First-principles data

We ran HSE06 on boron on the gallium site (B_Ga) in wurtzite gallium mononitride (P63mc) (neutral) (remark: from a small supercell, whose images affect the defect strongly) and found that its shortest B–N interatomic distance is 1.67 Å, its bond-stretching force constant k between B and its nearest N neighbor is 2.2 eV/Å², its B–N distance (2nd to 4th nearest N atoms) is 1.68 Å and its B–N stretching force constant for the 2nd to 4th nearest N atoms is 1.2 eV/Å².
We ran r2SCAN on interstitial B in wurtzite AlN (P63mc) (charge +1) and found that its shortest B–N interatomic distance is 1.29 Å, its bond-stretching force constant k between B and its nearest N neighbor is 62.0 eV/Å², its shortest B–Al interatomic distance is 1.96 Å, its bond-stretching force constant k between B and its nearest Al neighbor is 15.4 eV/Å², its B–Al distance (2nd to 4th nearest Al atoms) is 2.42 Å and its B–Al stretching force constant for the 2nd to 4th nearest Al atoms is 3.4 eV/Å².
When cubic boron nitride is calculated with HSE06, the boron–nitrogen distance for the 4 closest nitrogen neighbors is 1.56 Å and the B–N stretching force constant for the 4 nearest N neighbors is 10.5 eV/Å².